Calculated properties

chalcopyrite cadmium silicon arsenide
functional: DD-r²SCANH with spin-orbit coupling
E$_g$^dir − E$_g$ (DD-r2SCANH): 0.00 eV

Tl2HfF6 in C2/c
functional: DD-r²SCANH with spin-orbit coupling
E$_g$^dir − E$_g$ (DD-r2SCANH): 0.17 eV